Simulation summary

Within ωB97M-V//ωB97X-D3(BJ), the gas-phase dissociation SnMeI2⁺ → SnI2⁺ (rearranged) + CH3 (remark: not checked against measurements) is found to have a dissociation energy at 0 K of 2.59 eV.
Within ωB97M-V//ωB97X-D3(BJ), the gas-phase dissociation Os(OH)3⁻ → Os(OH)2⁻ + OH (remark: not checked against measurements; a ground state's spin is unsure) is found to have a dissociation energy at 0 K of 3.07 eV.
Within ωB97M-V//ωB97X-D3(BJ), the gas-phase dissociation PhOMe⁺ → Ph + OCH3⁺ (rearranged) (parent molecule: anisole) (remark: not checked against measurements) is found to have a dissociation energy at 0 K of 3.41 eV.
the gas-phase dissociation MoMeCl3⁺ → MoMeCl2⁺ + Cl was studied in ωB97M-V//ωB97X-D3(BJ) (remark: not checked against measurements), where its dissociation energy at 0 K equals 3.61 eV.
Within ωB97M-V//ωB97X-D3(BJ), the gas-phase dissociation BCl3(py)⁻ → BCl3⁻ + pyridine (py: pyridine) (remark: not checked against measurements) is found to have a dissociation energy at 0 K of 2.08 eV.
Within ωB97M-V//ωB97X-D3(BJ), the gas-phase reaction GeH3(CF3)⁻ → GeH3⁻ + CF3 (remark: not checked against measurements; the ion is at best metastable) is found to have a dissociation energy at 0 K of 1.33 eV.
Within ωB97M-V//ωB97X-D3(BJ), the H⁻ + TaCl2 dissociation channel of isolated TaHCl2⁻ (remark: not checked against measurements; a ground state's spin is unsure) is found to have a dissociation energy at 0 K of 3.48 eV.
the gas-phase dissociation Al(MeCp)Me2⁺ → Al(MeCp)Me + CH3⁺ was studied in ωB97M-V//ωB97X-D3(BJ) (remark: not checked against measurements), where its dissociation energy at 0 K equals 5.50 eV.
the gas-phase dissociation ZrCl2(OtBu)⁺ → ZrCl2⁺ + OtBu was studied in ωB97M-V//ωB97X-D3(BJ) (remark: not checked against measurements), where its dissociation energy at 0 K equals 5.64 eV.
the gas-phase dissociation Ge(OH)(Me-amd)⁻ (rearranged) → Ge(Me-amd) + OH⁻ (Me-amd: N,N'-dimethylacetamidinato) was studied in ωB97M-V//ωB97X-D3(BJ) (remark: not checked against measurements), where its dissociation energy at 0 K equals 2.47 eV.
the gas-phase dissociation InMe2(nBu)⁺ → InMe(nBu) + CH3⁺ was studied in ωB97M-V//ωB97X-D3(BJ) (remark: not checked against measurements), where its dissociation energy at 0 K equals 5.00 eV.
the gas-phase dissociation BCl(NMe2)⁻ → BCl + NMe2⁻ was studied in ωB97M-V//ωB97X-D3(BJ) (remark: not checked against measurements), where its dissociation energy at 0 K equals 3.74 eV.
the gas-phase dissociation Zn(Me-amd)2⁻ (rearranged) → Zn(Me-amd)⁻ (rearranged) + Me-amd (Me-amd: N,N'-dimethylacetamidinato) was studied in ωB97M-V//ωB97X-D3(BJ) (remark: not checked against measurements; the ion is at best metastable), where its dissociation energy at 0 K equals 1.91 eV.
the gas-phase dissociation WO2F2⁺ → WOF2 + O⁺ was studied in ωB97M-V//ωB97X-D3(BJ) (remark: not checked against measurements), where its dissociation energy at 0 K equals 8.74 eV.
the breakup of the free negative ion TeO(OH)⁻ into Te(OH)⁻ and O fragments was studied in ωB97M-V//ωB97X-D3(BJ) (remark: not checked against measurements), where its dissociation energy at 0 K equals 3.60 eV.
the gas-phase dissociation i-C3F7CN⁺ (much stretched) → i-C3F7⁺ + CN (parent molecule: heptafluoroisobutyronitrile) was studied in ωB97M-V//ωB97X-D3(BJ) (remark: not checked against measurements; DFT may falsely share the charge between the ion's pieces), where its dissociation energy at 0 K equals 2.49 eV.